With HSE, we obtain for ScIrSi$_{3}$ [I4mm, tetragonal] a density of electronic states g(E) within roughly 0.2 eV on either side of the Fermi level of 0.213 states/eV per atom, a Hill shear modulus of 48.61 GPa, an E$_{Hill}$ of 131.2 GPa, a stiffness matrix element C11 of 194.8 GPa, a stiffness matrix element C12 of 98.35 GPa and a stiffness matrix element C13 of 117.2 GPa.
Calculations on TiAg$_{2}$In$_{4}$ [P4/mmm, tetragonal] with HSE yield a formation energy from the elements of -0.08 eV/atom.
With r²SCAN, we obtain for B19 MoPt a formation energy from the elements of -0.35 eV/atom.
With r²SCAN, we obtain for Sc2TiAlO [P4/mmm, #123] a length of lattice vector a of 4.395 angstrom, a length of lattice vector c of 4.072 angstrom, a ρ of 3.817 g/cm3 and an average nearest-neighbor distance of 2.292 angstrom.
With r2SCAN+D3(BJ), we obtain for SrAl$_{2}$S$_{4}$ [I422, tetragonal] (-0.8% biaxial strain in the (110) plane) a wavenumber of the lowest-lying optical phonon at the Brillouin zone centre (negative if imaginary) of 63.35 1/cm, an average high-frequency dielectric constant of 4.326 and a long-wavelength index of refraction (isotropic average) of 2.080.
Calculations on HfTi$_{5}$C$_{6}$ [P$\bar{3}$m1, trigonal] with PET-OMat-S (machine-learned potential) yield a formation energy from the elements of -0.86 eV/atom.
With r²SCAN, we obtain for CaPbHf$_{2}$O$_{6}$ [Imm2, orthorhombic] (+3% biaxial strain in the (100) plane, other dimensions held) an average nearest-neighbor distance of 2.205 angstrom, a shortest Pb nearest-neighbour distance of 2.638 angstrom and a maximum first-shell Pb–neighbour separation r$_{max}$ of 2.669 angstrom.
With PET-MAD-S 1.6 (machine-learned potential), we obtain for SrN$_{6}$ [Fddd, orthorhombic] (at 2.5 GPa) (remark: without LO-TO splitting) a highest-frequency Γ mode without LO–TO splitting of 2191 1/cm.
With EAM (force field), we obtain for Pd$_{3}$Ag [Pm$\bar{3}$m, cubic] (-2.25% biaxial strain in the (001) plane, other dimensions held) a ΔE vs. the undeformed cell of 18.90 meV per atom and a direction-averaged in-plane stress σ$_{ip}$ (positive for tension) of -9.477 GPa.
Calculations on GaNbO$_{4}$ [I4$_{1}$md, tetragonal] with AM05 yield a calculated band gap of 1.79 eV.
Calculations on TiRu$_{4}$Zn$_{2}$Ge [P4/mmm, tetragonal] with optB88-vdW yield a V/N of 14.1 A^3/atom.
With HSE, we obtain for Ta$_{8}$ZrNb$_{3}$ [C2/m, monoclinic] a formation energy from the elements of 0.05 eV/atom.